First-principles data

Q: What does r2SCAN+rVV10 give for layered hexagonal (held flat) AlN with Ca on 8.33% of the cation sites and O on 8.33% of the anion sites (stress-free, one quasi-random Al44Ca4N44O4 cell)?
A: The effective coordination number of O is 3.0 and the mean O bond length is 1.899 Å.

Task: estimate the r2SCAN+rVV10 result for polar orthorhombic (Pca21) ZrO2 with Sc on 3.12% of the cation sites and Ta on 3.12% of the cation sites (zero stress, one Zr30ScTaO64 special quasirandom structure (SQS)).
Answer: effective coordination number of O 3.4 and mean O bond length 2.140 Å

Task: estimate the r2SCAN+rVV10 result for polar orthorhombic (Pca21) Hf0.5Zr0.5O2 with Mg on 3.12% of the cation sites and compensating vacancies on 1.56% of the O sites (in-plane lattice fixed to the polar phase's (111) plane at +2% biaxial strain, most stable orientation of this phase, one Zr16Hf15MgO63 special quasirandom structure).
Answer: effective coordination number of O 3.4 and mean O bond length 2.144 Å

Task: estimate the r2SCAN+rVV10 result for Pb-doped tetragonal (P42/nmc) Hf0.5Zr0.5O2 with Pb on 3.12% of cation sites and compensating vacancies on 1.56% of O sites (zero stress, one Zr16Hf15PbO63 special quasirandom structure (SQS)).
Answer: effective coordination number of O 3.3 and mean O bond length 2.143 Å